amorphous SiO2 with 4.1×10¹⁴ OH/cm², reaction [C11H19O2]* + HfCl4 → Cl* + [C11H19O2]HfCl3 at a full inhibitor layer of 2,2,6,6-tetramethyl-3,5-heptanedione (enol) (bound by Hthd + OH* → C11H19O2* + H2O; 1.4 per nm²), slab cell with a surface area of 1.45 nm²; HSE06-D3(BJ)//r²SCAN+rVV10 (remark: not checked against measurements; one patch of a glass that a learned potential made; the reference layer relaxed to a lower form; the slab has a lower form); ΔE, separated reactants → adsorbed products: -0.34 eV; reaction energy from the separated reactants to the separated products: -0.06 eV
NH2/NH-terminated β-Si3N4(0001) with 6.0 NH2 nm⁻² and 6.0 NH nm⁻², C atom (in C5H7O2, which has no bond to the surface; bonded to 3 H and C; one of 2 alike) of reacted acetylacetone (enol) (split into C5H7O2 (with no bond to the surface) and H (on N)), adsorption density 0.67 nm⁻²; PBEsol ΔSCF on r²SCAN+rVV10 geometries (remark: not checked against measurements; other products may be lower); C 1s XPS chemical shift vs. C bonded to 3 H and one C (1.49 Å bond to its heavy neighbor) in gaseous acetylacetone: -2.28 eV
otherwise clean pseudomorphic Si0.5Ge0.5(001)-2×1 on Si (−2.0% in-plane strain), reaction SiH2CH3* → SiH(CH3)* + H* (decomposition of an adsorbed fragment; the group's H moves to a surface Si atom that is three or more bonds from its site, and its Si atom bonds to a surface Ge atom that is two bonds from its site) at the two atoms of one dimer (Si-SiH2CH3 and Si-H), lateral cell area of 2.36 nm²; rev-vdW-DF2//r²SCAN+rVV10 (remark: r2SCAN+rVV10 missed its lab check on barriers; a spin crossing wasn't calculated; a state with two lone dangling bonds may have a lower, spin-polarized form; a structure isn't fully relaxed; one random arrangement of the alloy); forward barrier from the beginning of the reaction path: 1.15 eV; energy barrier of the reverse step: 0.94 eV
polar orthorhombic (Pca21) Hf0.5Zr0.5O2 with La on 6.25% of the cation sites and compensating vacancies on 1.56% of the O sites, (111) film at -1% biaxial strain, one quasi-random Hf15Zr15La2O63 cell; HSE06 on r²SCAN+rVV10 geometries (remark: not checked against measurements); computed energy gap (counting any defect levels): 5.02 eV
porous carbon-doped oxide (SiCOH) with a methyl-to-silicon ratio of 2:3 (Si27C18O45H54 supercell), reaction Si-O + HBr → Si-Br + H-O of one molecule with one Si-O bond, attack at the Si of one SiO3C1 unit, 1.64 Å bond picked for low saddle-point energy, leaving O shared by 2 Si with a bridging angle of 128°; transition-state theory on r²SCAN+rVV10 (remark: not checked against measurements; the glass is a bond-switching model; rough, as the saddle's unstable mode wasn't resolved; no tunnelling or back reaction); log10 of the pre-exponential factor in s⁻¹ at 900 °C, including the zero-point contribution: 11.3
centrosymmetric orthorhombic (Pbcn) HfO2 with Al dopants on 6.25% of the metal sites and dopant-compensating vacancies on 1.56% of the O sites, lattice-matched to the polar phase's (111) plane under +3% biaxial strain, own minimum-energy orientation, cation disorder from a single Hf30Al2O63 SQS; PBEsol (remark: not checked against measurements); total energy minus that of the monoclinic film: 57.1 meV per formula unit
the aqueous cleavage of the Si-N bond of Si(NH2)2(OH)-N(SiH3)2 (a cluster model of silicon nitride) by water (helped by H3PO4), 3 further explicit waters, etchant at 1 mol/L, associative path; ωB97M-V/C-PCM//B3LYP-D4 (remark: this method missed its lab check); G_rel of the reactant complex (RC) at 25 °C, with the infinitely separated reactants set to zero: 12.1 kJ mol⁻¹; first transition-state free energy referenced to the reactants at infinite separation (silicon–oxygen bond formation, 25 °C): 10.7 kJ mol⁻¹; ΔG of the first intermediate (adduct) vs. separated reactants at 25 °C: -21.3 kJ mol⁻¹; relative Gibbs energy of TS2 (hydrogen transfer, 25 °C, separated reactants as zero): 7.4 kJ mol⁻¹; Gibbs free energy of the second intermediate (adduct) relative to the separated reactants at 25 °C: -38.1 kJ mol⁻¹; ΔG(TS3, Si–O formation) vs. separated reactants at 25 °C: -18.6 kJ mol⁻¹
Al on Hf's site in a stack of monoclinic HfO2(010) between W(110) electrodes with 5.6 more O per nm², 10.6 Å from the electrode's outer plane at interface 2, in the monoclinic HfO2, at a site bonded to 7 O, 9.4×10¹³ per cm²; LAK (remark: one site in one model); defect charge state with EF aligned to the electrode Fermi level: -1 e; defect-to-electrode electron transfer (Bader charge analysis): -0.40; Q_Bader(Al): 2.60 e
Lu- and Nb-codoped o-HfO2 (Pca2₁), Lu at 12.5% and Nb at 12.5% of the cation sublattice, cell and ions relaxed to zero stress, single Hf24Lu4Nb4O64 SQS cell; r²SCAN (remark: not checked against measurements); unit-cell dimension a: 5.258 Å; lattice parameter b: 5.037 Å; lattice parameter c: 5.071 Å
the gas-phase dissociative electron attachment e⁻ + IrCp(CO)(SMe2) → Ir(CO)(SMe2)⁻ + Cp; PBE0-D3(BJ)//ωB97X-D3(BJ) (remark: not checked against measurements); thermochemical threshold at 0 K: 2.80 eV
free-standing (110) film of 5 cation layers cut from zinc blende (F-43m) ZnO, indices in the a, b, c = 4.5, 4.5, 4.5 Å setting, adsorbate-free; r²SCAN+rVV10 (remark: not checked against measurements); effective coordination number (ECN) in cation layer 1 from the surface, top and bottom averaged: 2.9; effective coordination number (ECN) in cation layer 2 from the surface, top and bottom averaged: 4.0; effective coordination number (ECN) in cation layer 3 from the surface, top and bottom averaged: 4.0
gaseous InCl(AsH3)⁺, doublet, cation of: (arsine)chloroindium; ωB97X-D3(BJ); ZPVE: 0.701 eV; lowest harmonic wavenumber ν̃_min: 52 cm^-1; ω_max (harmonic): 2388 cm^-1